DFT results

compound, symmetry, case, method, result
Ac1 C1 F1 N2, "P21/m, monoclinic", -, r2SCAN+SOC, hole effective mass m_h* harmonically averaged over directions 0.948 m0
Ni3 Y2(110) surface, "Cmce, orthorhombic", 6.6-Å-thick slab, LDA, WF 3.57 eV